When TaVCo4 [F-43m] (uniaxially strained by -3.6% along [001], zero transverse strain) is calculated with DFT (LDA), the average DOS within approximately ±0.2 eV of the Fermi level is 1.687 states/eV per atom and the largest atomic spin magnetic moment is 0.000 μB.